Simulation summary

1. Mg3Au2Sn (space group P4/mmm): r²SCAN E_f -0.44 eV atom⁻¹
2. Nb3Se4 (space group P63/m): r²SCAN modulus of elasticity in shear 45 GPa, Young's modulus E 113 GPa
3. ScNb2Si2 (210) (space group P4/mbm): r²SCAN E_surf 2.39 J m⁻²
4. ZrPt8 (301) (space group I4/mmm): r²SCAN E_surf 1.81 J m⁻²
5. rhombohedral Bi2Te3, elements: metals: r²SCAN ΔE for the lowest-energy site swap of two unlike atoms 1.45 eV
6. Hf8C2O (space group C2/m), interstitial Cl: r²SCAN binding energy Eb of one inserted Cl atom 0.63 eV, change in cell volume induced by one extra chlorine atom 11.4 Å3, change in total magnetic moment of the cell on adding one Cl atom 0.00 μB
7. Li3SrP2 (space group C2/m): r²SCAN magnetic moment 0.00 μB/atom
8. W3Re (221) (space group Fm-3m): GGA-PBEsol E_surf 3.69 J m⁻²